formula; symmetry; system; method; calculated band gap [eV]
LaYO3 (lanthanum yttrium oxide); #164; +3.6% (0001) biaxial strain; GW (G₀W₀@PBE); 5.10